Simulation summary

When N on Si's site next to Sn on Si's site in diamond cubic Si (space group Fd-3m) (charge 0, spin 1/2, about C3v symmetry, nucleus: Si with 4 Si at 2.35 to 2.37 Å, 7.63 Å from the atom with the most spin, mean of 3 alike) is calculated with DFT-HSE06, the Voronoi spin population of the atom is 0.005 electrons, the s-projected spin magnetization within the atom's PAW sphere is 0.001 electrons and the local p-channel spin population (PAW-sphere projection) is 0.001 electrons.